Calculated properties

According to transition-state theory on rev-vdW-DF2//r²SCAN+rVV10, tricarbonyl(trimethylenemethane)ruthenium adsorbed on a full inhibitor layer of pinacolborane (bound by HBpin → BC6H12O2* + ½ H2; 2.5 per nm²) on bare Ru(0001) (1.57 nm² cell, gas at 10 Pa) (remark: not checked against measurements; with estimated vibrations) has a common logarithm of the fraction of sites occupied by the intact molecule at equilibrium at 250 °C, disregarding reactions of -11.0.
At the transition-state theory on optB88-vdW//r²SCAN+rVV10 level, B2H6 adsorbed on amorphous HfO2 surface bearing 6.7 OH groups per nm² (1.19 nm² cell, gas at 10 Pa) (remark: not checked against measurements; one patch of a glass that a learned potential made) shows a common logarithm of the fraction of sites occupied by the intact molecule at equilibrium at 250 °C, disregarding reactions of -5.7.
According to transition-state theory on r²SCAN+rVV10, Mo(CO)6 adsorbed on a full inhibitor layer of pyridine (bound by pyridine → C5H4N* + ½ H2; 4.5 per nm²) on pristine (100) surface of TiN (1.78 nm² cell, gas at 10 Pa) (remark: not checked against measurements; its electronic state is in doubt; with estimated vibrations) has a common logarithm of the fraction of sites occupied by the intact molecule at equilibrium at 250 °C, disregarding reactions of -9.0.
According to transition-state theory on optB88-vdW//r²SCAN+rVV10, WF6 adsorbed on a full inhibitor layer of aniline (bound by aniline → C6H6N* + ½ H2; 2.7 per nm²), less one molecule per cell, on bare W(110) surface (1.48 nm² cell, gas at 10 Pa) (remark: not checked against measurements; with estimated vibrations) has a common logarithm of the fraction of sites occupied by the intact molecule at equilibrium at 400 °C, disregarding reactions of 0.0.
At the transition-state theory on rev-vdW-DF2//r²SCAN+rVV10 level, bis(ethylcyclopentadienyl)ruthenium adsorbed on a full inhibitor layer of (dimethylamino)dimethyl(octyl)silane (bound by SiMe2(nOct)(NMe2) → SiC12H28N* + ½ H2; 1.3 per nm²) on bare Cu(111) (1.48 nm² cell, gas at 10 Pa) (remark: not checked against measurements; with estimated vibrations) shows a common logarithm of the fraction of sites occupied by the intact molecule at equilibrium at 250 °C, disregarding reactions of -8.7.